Computed values

compound	symmetry	system	method	remark	maximum zone-center phonon frequency (no LO-TO splitting) [1/cm]
Rb2TiCl4Br2	I4/mmm, no. 139	-	DFT-PBEsol	without LO-TO splitting	332
RbSnInBr4Cl2	C2, no. 5	-2.4% equibiaxial strain in (001), other strain components zero	DFT-PBEsol	without LO-TO splitting	241